Calculated properties

When Al2 Ba1 (Fd-3m, No. 227) is calculated with PET-OMat-S (machine-learned potential), the isotropic aggregate VP is 4.793 km s⁻¹, the polycrystalline shear wave velocity is 3.049 km s⁻¹ and the Debye temperature from elastic constants is 337.1 K.
We ran MACE-MPA-0+D3(BJ) (machine-learned potential) on ordered Ba0.5Sr0.5HfO3 (Fm-3m, No. 225) and found that its isotropic aggregate VP is 6.218 km s⁻¹, its polycrystalline shear wave velocity is 3.605 km s⁻¹ and its Debye temperature from elastic constants is 490.6 K.
When Al1 As3 B2 (Imm2, No. 44) is calculated with vdW-DF, the isotropic aggregate VP is 6.622 km s⁻¹, the polycrystalline shear wave velocity is 4.149 km s⁻¹ and the Debye temperature from elastic constants is 521.7 K.
When ordered Ba0.5Sr0.5PbO3 (Fm-3m, No. 225) (with the lattice vectors of BaSrTi2O6) is calculated with DFT (PBEsol), the isotropic aggregate VP is 6.967 km s⁻¹, the polycrystalline shear wave velocity is 3.378 km s⁻¹ and the Debye temperature from elastic constants is 490.2 K.
We ran CHGNet 0.3.0 (machine-learned potential) on Cr1 O6 W1 (Fm-3m, No. 225) and found that its isotropic aggregate VP is 7.108 km s⁻¹, its polycrystalline shear wave velocity is 3.482 km s⁻¹ and its Debye temperature from elastic constants is 493.0 K.
We ran MACE-MPA-0 (machine-learned potential) on Cu (Fm-3m) and found that its isotropic aggregate VP is 4.681 km s⁻¹, its polycrystalline shear wave velocity is 2.286 km s⁻¹ and its Debye temperature from elastic constants is 333.5 K. In experiments on Cu (Fm-3m), the longitudinal speed of sound is 5010 m/s (298 K, rolled), the transverse speed of sound is 2270 m/s (298 K, rolled) and the Debye temperature is 315 K (fcc, 298 K).
When germanium is calculated with DFT (PBEsol), the isotropic aggregate VP is 5.037 km s⁻¹, the polycrystalline shear wave velocity is 2.992 km s⁻¹ and the Debye temperature from elastic constants is 344.6 K. In the lab, it shows a longitudinal speed of sound of 5400 m/s, a transverse speed of sound of 3.26 km/s and a Debye temperature of 370 K (diamond, 0 K).
We ran PET-OMat-S (machine-learned potential) on Bi1 Ce1 Li1 (F-43m, No. 216) and found that its isotropic aggregate VP is 3.234 km s⁻¹, its polycrystalline shear wave velocity is 1.734 km s⁻¹ and its Debye temperature from elastic constants is 191.9 K.